Computed values

| Formula | Symmetry | Theory | Remark | Formation energy referenced to the Pmm2 phases of MgZn3SeTe3 and MgHg3SeTe3 [meV per atom] |
|---|---|---|---|---|
| MgZn2HgSeTe3 | Pm | HSE06 hybrid DFT | doubtful: it includes the strain energy of another functional's geometry | 3.802 |